- GdNiGa5 (P4/mmm): r2SCAN bulk modulus 88 GPa
- beta-GeS2 (P2_1/c, monoclinic): r²SCAN+rVV10 bulk modulus 15 GPa; vs observed: GeS2 (amorphous): bulk modulus 13.5 GPa
- Ga35CrN36 (Cm, monoclinic): r2SCAN bulk modulus 196 GPa
- Zn2Ni11O13 (Immm, orthorhombic): r²SCAN+U bulk modulus 209 GPa
- Cr3Ni7 (C2/m, monoclinic): r2SCAN bulk modulus 182 GPa
- TmCu2Ge2 (I4/mmm): r2SCAN bulk modulus 115 GPa
- CsCl-type NiGa: r2SCAN bulk modulus 178 GPa
- ZrTe5 (Cmcm): r²SCAN+rVV10 bulk modulus 25 GPa